First-principles data

| Formula | Space group | Theory | Remark | Energy of mixing from SrMnSi and SrReSi in the P4/nmm structure [meV/atom] |
|---|---|---|---|---|
| tetragonal Sr4Mn3ReSi4 | No. 121 | PET-OMat-S (machine-learned potential) | doubtful: the cell and its end members may not have kept one structure | -17.42 |
| tetragonal Sr2MnReSi2 | No. 115 | r2SCAN+rVV10 | doubtful: the cell and its end members may not have kept one structure | -57.09 |